Calculated properties

The Zr_Al–Ca_Al pair in AlN (aluminum nitride) (charge -1, spin 1/2, about Cs symmetry, nucleus: Al with 4 N at 1.84 to 1.90 Å, 3.21 Å from the atom with the most spin, mean of 2 alike) was studied in PBEsol on HSE06 geometries (remark: the sign means little, as η is near 1), where its quadrupole coupling constant CQ(²⁷Al) equals 2.14 MHz.

C2H6* → C2H5* + H* on Ir(100) was studied in rev-vdW-DF2 (remark: this method missed its lab check), where its transition-state energy relative to the adsorbed reactant equals 0.30 eV and its ETS relative to the gas-phase reactant equals 0.00 eV.